First-principles data

Calculations on the bimolecular oxidative-addition reaction between Ni(CO)₃(g) and CH₃OH(g) producing NiH(CH₃O)(CO)₃(g) with ωB97X-D3(BJ) (remark: the path may end in a higher isomer of the product) yield an O–H distance in the product (broken bond) of 3.33 angstrom, a Mayer bond order of the broken O-H bond in the product of 0.06, a Ni–O internuclear separation for the product's new bond of 1.87 angstrom, a MBO of the newly formed Ni–O bond in the product of 0.77, a Ni–H internuclear separation for the product's new bond of 1.46 angstrom and a MBO of the newly formed Ni–H bond in the product of 0.79.
Calculations on the encounter complex of Ru(CO)₃ and H₂O en route to the oxidative-addition product RuH(OH)(CO)₃ in the gas phase (total electron spin 0) with ωB97X-D3(BJ) yield an oxygen–hydrogen distance for the bond that the reaction cleaves of 0.96 angstrom, an O-H Mayer bond order (bond broken by the reaction) of 0.97, a Ru–O distance (bond formed in the reaction) of 2.21 angstrom, a Ru-O Mayer bond order (bond formed by the reaction) of 0.22, a Ru–H distance (bond formed in the reaction) of 2.78 angstrom and a Ru-H Mayer bond order (bond formed by the reaction) of 0.00.